First-principles data

[r2SCAN+rVV10] K3Na2SnP3 [Cmce]: average Bader charge of K = 0.76 e, average Bader charge of Na = 0.79 e, average Bader charge of Sn = 0.81 e, average Bader charge of P = -1.56 e
[r2SCAN+rVV10] C17H21NO [P-1]: enthalpy of formation = -0.14 eV/atom
[r2SCAN+rVV10] Sb3Te2S8 [C2/m]: dNN(Te–S) = 2.33 angstrom, dNN(Sb–S) = 2.58 angstrom
[r2SCAN+rVV10] Y3ScTe4 [Cmmm]: bulk elastic modulus = 68 GPa
[r2SCAN+rVV10] Gd4OsBr4 [C2/c]: hole eff. mass (c direction) = 0.68 m_0, a-axis hole effective mass = 23 m_0, mh* (∥ b) = 24 m_0
[r2SCAN + SOC] ordered K1.5Na0.5Se [Ibam]: energy separation of the spin-split valence bands = 0.00 meV, valence-band spin-splitting coefficient α = 0.00 eV Å, conduction-band spin splitting = 0.00 meV, coefficient α of the linear-in-k spin splitting in the conduction band = 0.00 eV Å
[r2SCAN+rVV10] La4Ag3Sb8 [I-42m]: density of states at the Fermi level = 0.38 per eV per atom
[r2SCAN+rVV10] Ca6IrTe2 [P-62m]: ρλ along the worst axis = 129 ×10⁻¹⁶ Ω m²